one adsorbed Cu atom at a B-type step (triangular microfacet) of Cu(111) with an alternating Cu–Ru step edge | transition-state theory on PBEsol (remark: the same calculation in r2SCAN+rVV10 missed its lab check on barriers; the added element's arrangement is assumed; the prefactor is assumed, and may be tenfold off; only a scale, as the barrier is under 3 kT) | rate per path of descending the step by exchange (100 °C) 1.4e+11 s⁻¹ | rate per path of descending the step by exchange (250 °C) 2.9e+11 s⁻¹ | rate per path of descending the step by exchange (400 °C) 4.4e+11 s⁻¹